- Al6InGeP6As2 in P1, close pair: PBE (remark: doubtful) interaction energy of the pair (negative for attraction) -0.088 eV
- As2 B11 Si1 in P1, widely separated impurity pair: RPBE (remark: doubtful: it includes the strain energy of another functional's geometry) interaction energy of the pair (negative for attraction) 1.117 eV
- Bi1 Si15 in P1, widely separated impurity pair: WC (remark: doubtful: it includes the strain energy of another functional's geometry) interaction energy of the pair (negative for attraction) 0.096 eV
- Cs2 N1 O11 Os4 in C2, intermediate pair: PET-MAD-S 1.6 (machine-learned potential) (remark: doubtful) interaction energy of the pair (negative for attraction) -0.001 eV
- Ag1 Cu7 N3 Pb1 in Cm, intermediate pair: PBE (remark: doubtful: it includes the strain energy of another functional's geometry) interaction energy of the pair (negative for attraction) -0.945 eV
- C27 In2 Si25 in R3m, widely separated impurity pair: PBE (remark: doubtful: it includes the strain energy of another functional's geometry) interaction energy of the pair (negative for attraction) -0.372 eV
- ZrSn3AsTe7 in R-3m, middle pair: PBEsol (remark: doubtful) interaction energy of the pair (negative for attraction) -0.097 eV
- ordered LiI0.875Br0.125 in Fmmm, dopants on nearby sites: AM05 (remark: doubtful: it includes the strain energy of another functional's geometry) interaction energy of the pair (negative for attraction) -0.018 eV